With r2SCAN, we obtain for Ge12Si12O47Te(10-1) [P1] (remark: may be polar) a surface energy of 0.99 J/m2.

With r2SCAN, we obtain for Sc2ZrTi2N5 [R-3m] a mean surface energy of the equilibrium shape of 1.42 J/m², a share of the equilibrium shape on its main form of face of 100 %, a flatness of the equilibrium shape of 1, an elongation of the equilibrium shape of 1, a sphericity of the equilibrium shape of 0.81 and a formation energy of a 5 nm particle of -1.890 eV per atom.

With HSE06, we obtain for InGa3Sb3As [P63mc] a formation energy of -0.24 eV/atom.

Calculations on PbSc2O4(100) [Pnma] with r2SCAN yield an ionization energy of 4.96 eV.

With r²SCAN+rVV10, we obtain for BiGeTe2 [P-3m1] a formation energy of -0.08 eV/atom.

Calculations on Sr19In2Sn19O40 [C2] with HSE06+D3 yield a formation energy of -2.01 eV/atom.

With r2SCAN, we obtain for Sc2Fe3Co(10-14) [R-3m] a surface energy of 2.28 J/m2.

With HSE06, we obtain for Ti2ON2 [P1] a calculated band gap of 2.10 eV.

Calculations on YScSeS2 [Pnma] with r2SCAN yield a shear modulus of 36 GPa and a Young's modulus of 93 GPa.

Calculations on NaCa2Zn2Ga9 [Immm] with r2SCAN yield a density of 5.40 g/cm³, an energy above competing phases of 58 meV/atom, a cohesive energy of 2.72 eV/atom and a states at Fermi level of 0.26 per eV per atom.

Calculations on the (10-11) surface of PbSb2O6-type SrSb2O6 [P-31m] with r²SCAN+rVV10 yield a surface energy of 1.13 J/m2.

Calculations on CdCoS2 [Pna2_1] with r²SCAN+rVV10 yield a bulk modulus of 69 GPa.